First-principles data

Task: estimate the PET-OMat-S (machine-learned potential) result for Pt₂PdTe₄Se₂ [Cm, no. 8] (remark: doubtful: it includes the strain energy of another functional's geometry).
Answer: enthalpy of mixing ΔH_mix from the P3̄1m end members Pt₂PdTe₆ and Pt₂PdSe₆ 9.708 meV/atom